Computed values

With MS0, we obtain for tetragonal TlNaKPO₄ [I-4] (remark: doubtful: the cell and its end members may not have kept one structure) a Na₂TlPO₄–K₂TlPO₄ mixing energy (I-42m endmembers as reference) of -8.246 meV per atom.